Simulation summary

Nb (Im-3m), shear displacement by [001] across the (110) plane; LDA on r2SCAN geometries (remark: not checked against measurements); unstable stacking fault energy γ_usf with relaxation only normal to the slip plane 1479 mJ/m²
a free-standing (111) film of 3 cation layers cut from polar orthorhombic (Pca21) Hf0.5Zr0.5O2, polar axis c, Hf and Zr in alternate planes, in-plane lattice relaxed, with areas as cut, bare; r2SCAN+rVV10 (remark: not checked against measurements); lower principal in-plane strain from the bulk's lattice (positive if tensile) -2.51 %; higher principal in-plane strain from the bulk's lattice (positive if tensile) -2.14 %
ligand substitution [Hf(OH)₂(H₂O)₆]²⁺ + NH₂OH ⇄ [Hf(NH₂O)(OH)(H₂O)₅]²⁺ + 2 H₂O in aqueous medium, ligand, in any protonation state: hydroxylamine; PBE0-D3(BJ)/SMD//B3LYP-D4 with no outer waters (remark: not checked against measurements, and ωB97M-V/SMD's mean absolute error on binding constants is 8.1 log units); base-10 logarithm of the equilibrium constant at 25 °C 7.9
Al (Fm-3m), unsupported (111) film with a thickness of 1.15 nm, made, slab of 5 atomic layers, ordered F adlayer (7.3 atoms/nm²) on the top surface; DFT-r2SCAN; N(EF) per atom of the conductor 0.409 states/(eV atom)
F_O in amorphous In-Ga-Zn-O (In:Ga:Zn = 10:1:1), average over sites; HISS (remark: a learned potential made the glass; not checked against measurements; some sites trap no further electrons; some of its traps are shallow in r2SCAN, and may ionise in a larger cell); Ec − ε(+1/−1) -0.87 eV
gaseous CoF(CO)2, name: dicarbonylfluorocobalt; ωB97M-V//ωB97X-D3(BJ) (remark: not checked against measurements); vertical IP 9.03 eV; adiabatic ionization potential 8.29 eV
short-circuited metal-insulator-metal stack of W(110), monoclinic P21/c HfO₂(001) and W(110), 8 cation planes thick, clamped to the polar phase's lattice, twofold axis a along the polar phase's long axis, bcc W strained to fit the film, abrupt single-domain model; LDA on r2SCAN+rVV10 geometries (remark: not checked against measurements); relative energy (same capacitor with a polar film = 0) 0 meV per formula unit; part of the energy relative to the polar capacitor that comes from the two interfaces and the field 0.44 J/m²
reaction Ru(chd)(CO)3* → Ru(chd)(CO)2* + CO* on Ru(10-15), chd: 1,3-cyclohexadiene; optB88-vdW//rev-vdW-DF2 (remark: the same calculation in rev-vdW-DF2 missed its lab check; it probably has a faster way to split); transition-state energy relative to the adsorbed reactant 0.08 eV; ETS relative to the gas-phase reactant -3.72 eV
amorphous In-Ga oxide (In:Ga = 1:2), Ga atom (bonded to 4 O at 1.82 to 1.85 Å), defect-free, quenched sample 2; DFT-r2SCAN (remark: such values missed their lab check; a learned potential made the glass); nuclear quadrupole coupling constant C_Q of ⁷¹Ga -11.4 MHz; asymmetry parameter of the nuclear quadrupole interaction 0.39
subsurface interstitial O under the Al-terminated θ-CuAl2(001) surface, the most weakly bound atom of an adsorbed layer of 9.6 O atoms/nm² (7 per cell), with the others left on the surface, most stable site up to 2.15 Å deep; RPBE on rescaled rev-vdW-DF2 geometries (remark: the same calculation in rev-vdW-DF2 missed its lab check on pure metals; the layer reconstructs the surface, and other reconstructions may be lower; a host atom moved far off its site); E − E(O on surface) -0.19 eV
pair of neutral Br and Sn atoms in vacuum, lowest electronic state found, relative to the separated-atom limit; scalar-relativistic MP2 (remark: not checked against measurements); E_int at R = 1.5 Å 24.60 eV; E_int at R = 1.6 Å 15.29 eV; E_int at R = 1.8 Å 4.445 eV; E_int at R = 2 Å -0.544 eV; E_int at R = 2.2 Å -2.651 eV
Si₀.₅Ge₀.₅(100)-(2×1) bearing one H on each dimer atom, following adsorption of 0.8 HF per square nanometre, lateral cell area of 1.23 nm²; rev-vdW-DF2//r2SCAN+rVV10 (remark: a rebuilt layer, which a real surface needn't reach; one random arrangement of the alloy; r2SCAN+rVV10 missed its lab check on level shifts); vacuum level offset between the modified and unmodified surfaces (modified minus unmodified), referenced to the bulk-like region of the slab 0.07 eV